Simulation summary

compound	space group	system	functional	formation energy from the elements [eV/atom]
rhombohedral Ra2AuP	R-3m, rhombohedral	-	r²SCAN	-0.93
tetragonal LiMn2ZnN	P4/mmm, tetragonal	-	r²SCAN	-0.42
rhombohedral LiCu4As2	R-3m, rhombohedral	-	r²SCAN	-0.18
orthorhombic Ta4GeAs3	Pmmn, orthorhombic	NSP calculation	r²SCAN	-0.37
hexagonal ZrIrSn	P-62m, hexagonal	-	r²SCAN	-0.81
cubic BaLaAlTiO6	F-43m, cubic	-	r²SCAN	-3.46
orthorhombic NbCoGe	Pnma, orthorhombic	-	r²SCAN	-0.42
rhombohedral K2TlRhF6	R3, rhombohedral	-	PBEsol	-2.14
orthorhombic Ba2SiS4	Ama2, orthorhombic	-	r2SCAN+rVV10	-1.85
orthorhombic GdV2Fe4Ga6	Immm, orthorhombic	-	r²SCAN	-0.26
tetragonal KLiZnO2	I-4m2, tetragonal	-	HSE06	-1.55
orthorhombic YFe4Si2	Pnnm, orthorhombic	-	PBE	-0.48